clean GaN(10-10) surface, surface Ga atom (bonded to 3 N, and to W of the adsorbate; level with the adsorbate-free surface's top heavy atom) beside intact adsorbed W(CO)6, coverage = 1.01/nm2 by PBEsol ΔSCF on r²SCAN+rVV10 geometries (remark: its lab check passed, but had no case like this; its calibration, in a metal, may not carry over; at best metastable, as a reacted form is lower) => Ga 2p3/2 binding energy (referenced to the vacuum level of the adsorbate-free surface, calibrated to one measured line) 1122.40 eV
hydroxylated (010) surface of β-Ga2O3 with OH densities of 5.8 nm⁻² (terminal) and 5.8 nm⁻² (bridging), surface Ga atom (bonded to 4 O, and to 2 O of the adsorbate; 1.9 Å below the adsorbate-free surface's top heavy atom) beside the adsorbed product of the step OH* + HCOOH → O2CH* + H2O, coverage = 0.73/nm2 by PBEsol ΔSCF on r²SCAN+rVV10 geometries (remark: its lab check passed, but had no case like this; its calibration, in a metal, may not carry over; the product may have lower forms) => Ga 2p3/2 binding energy (referenced to the vacuum level of the adsorbate-free surface, calibrated to one measured line) 1122.40 eV
clean GaAs(110) surface, Ga atom (bonded to 3 C, and to As of the surface) of intact adsorbed GaMe3, coverage = 0.74/nm2 by HSE06 ΔSCF on r²SCAN+rVV10 geometries (remark: its lab check passed, but had no case like this; its calibration, in a metal, may not carry over; at best metastable, as a reacted form is lower) => Ga 2p3/2 binding energy (referenced to the vacuum level of the adsorbate-free surface, calibrated to one measured line) 1120.99 eV
clean In0.5Ga0.5As(110) surface, surface Ga atom (bonded to 3 As, and to C of the adsorbate; 0.7 Å below the adsorbate-free surface's top heavy atom) beside intact adsorbed CO, coverage = 0.69/nm2 by PBEsol ΔSCF on r²SCAN+rVV10 geometries (remark: its lab check passed, but had no case like this; the alloy is an ordered stand-in; its calibration, in a metal, may not carry over) => Ga 2p3/2 binding energy (referenced to the vacuum level of the adsorbate-free surface, calibrated to one measured line) 1121.86 eV
a-InGaZnO4 (6.9 OH/nm²), surface Ga atom (bonded to 4 O, and to O of the adsorbate; 1.1 Å below the adsorbate-free surface's top heavy atom) beside the adsorbed product of the step O-TiCl3* + H2O → O-TiCl2(OH)* + HCl (earlier: TiCl4 binds at O-H and loses Cl as HCl), coverage = 0.86/nm2 by HSE06 ΔSCF on r²SCAN+rVV10 geometries (remark: its lab check passed, but had no case like this; one small patch, and a learned potential made the glass; the surface is metastable, as it has a lower form; its calibration, in a metal, may not carry over; the product may have lower forms) => Ga 2p3/2 binding energy (referenced to the vacuum level of the adsorbate-free surface, calibrated to one measured line) 1122.28 eV
hydroxylated α-cristobalite SiO2(101) (single silanols, 4.9 OH/nm²), Ga atom (in C2H7GaN; bonded to N and C, and to 2 O of the surface) of the adsorbed product of the step O-GaEt2* + NH3 → O-GaEt(NH2)* + C2H6 (earlier: GaEt3 binds at O-H and loses Et as C2H6), coverage = 0.61/nm2 by r²SCAN ΔSCF on r²SCAN+rVV10 geometries (remark: its lab check passed, but had no case like this; its calibration, in a metal, may not carry over; the product may have lower forms) => Ga 2p3/2 binding energy (referenced to the vacuum level of the adsorbate-free surface, calibrated to one measured line) 1123.52 eV